DFT results

crystal, space group, system, theory, remark, valence band maximum below the vacuum level [eV], experiment
(11-20)-oriented BaCu2Se2 surface, P-3m1, d_slab = 8.3 Å, MS-B86bl, -, 3.2, -
(010)-oriented GaInS2Se surface, Cm, d_slab = 7.6 Å, r2SCAN+SOC, -, 6.5, -
(10-10)-oriented Al2GaO6Sc surface, P-3m1, d_slab = 10.9 Å, r2SCAN+rVV10, -, 6.3, -
(11-20)-oriented AlAs4BGa2 surface, R3m, d_slab = 9.6 Å, sX-LDA, -, 5.5, -
(010)-oriented HgSSe2Zn2 surface, Imm2, d_slab = 8.1 Å, DFT (PBEsol), -, 5.4, -
(110)-oriented AuRbTe3U surface, Cmcm, d_slab = 4.2 Å, r2SCAN meta-GGA, -, 4.5, -
(010)-oriented CdHK2Sb surface, P2_1/m, d_slab = 9.6 Å, r2SCAN meta-GGA, -, 3.5, -
RhS3Sb, -, "tin-for-rhodium substitution (Sn(Rh)) in a sheet, 1 out of 8", HSE06+SOC, "doubtful: the cells may be in different spin or electronic states, so their differences needn't come from the stated change", 5.4, -
(110)-oriented BrClPb surface, Pnma, d_slab = 5.9 Å, SOGGA, -, 6.6, -
(110)-oriented AlF6Fr2Tl surface, Fm-3m, d_slab = 9.6 Å, r2SCAN meta-GGA, -, 6.9, -
(100)-oriented MgPb4Se5 surface, C2/m, d_slab = 12.2 Å, WC, -, 4.4, -
Li3ClI2, Imm2, "(100) surface, 4.3 Å film", r2SCAN meta-GGA, -, 7.1, -
IrAsTe, Pca21, "(010) surface, 6.2 Å film", r2SCAN+D3(BJ), -, 5.3, -
CdPb3SSe3, -, nanosheet, SCAN, doubtful, 4.8, -
(010)-oriented zinc titanium nitride surface, Pna2_1, d_slab = 6.5 Å, r2SCAN meta-GGA, -, 4.5, -
(001)-oriented trirutile Bi2MgO6 surface, -, d_slab = 19.6 Å, HSE06 hybrid DFT, -, 7.8, -
(10-10)-oriented CdCl6Rb2Sn surface, R-3, d_slab = 4.4 Å, r2SCAN meta-GGA, -, 6.5, -
(100)-oriented ordered In0.5Al0.5Se surface, C2/c, d_slab = 12.0 Å, HISS, -, 5.6, -
LaSbP2, Cm, "(010) surface, 15.9 Å film", PBEsol+D3(BJ), -, 4.3, -
ordered Hf0.6Ti0.4S2, C2/m, "nanosheet, 2L", DFT-LDA, -, 6.3, -
(001)-oriented rutile-type silica surface, -, d_slab = 9.4 Å, DFT (PBEsol), -, 6.7, SiO2 (amorphous): ionisation energy = 9.4 eV
S6Sn2Ti, R-3, "nanosheet, 2L", HSE06+D3, "doubtful: the cells may differ in a second way, such as a distortion that only some of them made, so their differences needn't come from the stated change", 7.4, -
InSSbSe2, -, "neutral selenium vacancy (V(Se)) (next to 3 Sb) in a sheet, 35 atoms/cell", DFT-LDA, doubtful, 5.5, -
(110)-oriented O7Sc2Zr2 surface, C2/m, d_slab = 10.6 Å, mTASK, -, 6.8, -